Calculated properties

As2Ga5P2Sb (I-4m2)
functional: LDA
lowest optical phonon at the zone centre (negative if imaginary): 51.78 cm⁻¹

indium gallium oxide InGaO3 (R32), (10-10) biaxial strain, ε = -2.25%
functional: PBE
lowest optical phonon at the zone centre (negative if imaginary): 126.0 cm⁻¹
mean electronic relative permittivity: 4.839
long-wavelength refractive index (mean over directions): 2.200